Calculated properties

crystal	method	remark	ΔE(BS singlet − triplet) [kJ mol⁻¹]
gaseous MoI4	ωB97M-V//PBE0-D3(BJ)	-	30.4
gaseous PtF4	ωB97M-V//PBE0-D3(BJ)	spin-orbit coupling is treated only roughly	26.3